DFT results

According to r2SCAN, tetragonal TiPt4Al3 (#123) has a D(E) averaged from about 0.2 eV below to about 0.2 eV above EF of 0.439 states/eV per atom.
According to HSE06, tetragonal Hf2Co (#140) has a D(E) averaged from about 0.2 eV below to about 0.2 eV above EF of 0.706 states/eV per atom.